Computed values

According to HSE06 ΔSCF on r2SCAN geometries, an In atom (with a share of the trapped electrons; neighbours O at 2.07 and 2.19 Å; nearest metal Zn at 2.67 Å; 1.97 Å from the defect) at an O vacancy holding one H (charge -1; as H on metal; the missing O was bonded to 3 In and 1 Zn; nearest metals Zn at 1.6 Å, In at 2.0 Å, In at 2.3 Å, In at 2.5 Å and Ga at 3.6 Å) in non-crystalline InGaZnO4 (remark: not checked against measurements; a learned potential made the glass; metals trap two of the electrons, and in HSE06 such forms are almost never as stable as charge +1; without the cell's charged background, about 0.2 eV higher per unit of positive charge) has an In 3d core-level shift (CLS) from the mean In binding energy in the pristine film of -0.12 eV.